At the DD-r2SCAN level, a complex of an Al substitutional on Ge and interstitial H in alpha-quartz GeO2 (P3121) (charge-state-specific ground-state geometry) (remark: not checked against measurements) shows an E(1+/0) - E_VBM of 1.86 eV, a pressure coefficient of the energy separation from the VBM up to the (+1/0) level of 14 meV/GPa and a pressure coefficient of the energy separation from the (+1/0) level up to the CBM of 34 meV/GPa.
At the r2SCAN+rVV10 level, a shorted capacitor of wurtzite Al0.67Sc0.33N (0001) on Al(111) and under Ru(0001) (8 cation planes thick, ordered alloy with zigzag chains of the rarer cation, fcc Al and hcp Ru strained to fit the film, abrupt single-domain model, polarized away from the top interface) (remark: the same calculation in HSE06 missed its lab check) shows an electron barrier Φe at the interface with negative bound polarization charge of 1.34 eV, a φBn at the interface where P points from the film into the electrode of 1.03 eV, a hole SBH at the interface on the tail side of the polarization vector of 1.87 eV and a p-type Schottky barrier with polarisation pointing towards the interface of 2.17 eV.
At the PBEsol at r2SCAN's lattice level, Al on Zr's site next to Si on Zr's site in monoclinic ZrO2 (P21/c) (charge -1, C1 symmetry, local vibrational mode: the 3rd highest of 3) (remark: its lab check passed, but had no case like this; may lie within the host's longitudinal optical band) shows a harmonic frequency calculated in the 72-atom host supercell with one k-point of 827 cm-1.
According to optB88-vdW//rev-vdW-DF2, the reaction Mo((CH3)3CN)2(N(CH3)2)2* → Mo((CH3)3CN)(N(CH3)2)2* + (CH3)3CN* on Mo(321) precovered with 5.4 CO per nm² (1.67 nm² cell) (remark: the same calculation in rev-vdW-DF2 missed its lab check on clean surfaces' barriers; the barrier may be far too high, as the path may not begin at the reactant's lowest pose; the layer rearranges into a higher form than its reference, and a lower one may exist) has an activation energy (Ea) relative to the adsorbed reactant state of 0.67 eV and an apparent activation energy relative to the gas-phase reactant of -2.85 eV.